According to r2SCAN, complex of one Y atom on an Al site and one Al vacancy in Al3Y in P63/mmc (remark: not checked against measurements) has a pressure derivative of the migration enthalpy, ∂H_m/∂p, for jumps within the basal plane of 8.1 Å^3, a Vineyard attempt frequency in the basal plane of 18 THz and a magnitude of the imaginary frequency at the saddle point for basal-plane migration of 4.3 THz.

At the r2SCAN level, an aluminum self-interstitial (Al_i) in Ni5Al3 in Cmmm (in the setting with a < b) (remark: not checked against measurements; its lowest form is Al on Ni's site plus Ni interstitial; a lower path may exist) shows a migration volume along b of 1.7 Å^3, a Vineyard attempt frequency along b of 100 THz and a modulus of the imaginary phonon frequency at the saddle-point configuration, jump along [010] of 1.3 THz.

At the r2SCAN level, W vacancy in W5Si3 in I4/mcm (remark: not checked against measurements) shows a pressure derivative of the migration enthalpy, ∂H_m/∂p, for jumps within the basal plane of 10.7 Å^3, a Vineyard attempt frequency in the basal plane of 3.3 THz and a magnitude of the imaginary frequency at the saddle point for basal-plane migration of 1.2 THz.

According to r2SCAN, an aluminum self-interstitial (Al_i) in LiAl in Fd-3m (remark: not checked against measurements; its lowest form is Al on Li's site plus Li interstitial) has a ΔV_m of 4.4 Å^3, an effective attempt frequency ν* from the Vineyard formula of 9.3 THz and an absolute value of the saddle-point imaginary phonon frequency of 1.8 THz.